According to DFT (r2SCAN), Y2AuSi in Amm2 has a wavelength of the dip in reflectivity of 690 nm and a dip reflectivity R$_{dip}$ of 47 %.